| Crystal | Symmetry | Functional | Result |
|---|---|---|---|
| SrYZn | No. 129 | DFT (PBEsol) | elastic stiffness constant C33 50.22 GPa; elastic stiffness constant C44 13.81 GPa; orientationally averaged unscreened plasma frequency 2.117 eV; Drude plasma frequency for light polarized in the basal plane 2.410 eV; c-axis Drude plasma frequency 1.354 eV; ρ_0λ averaged over transport directions 24.06 10⁻¹⁶ Ω m² |
| Ga₃AlSbAs₃ | No. 156 | HSE06 hybrid DFT | elastic-constant Debye temperature T_D 330.9 K |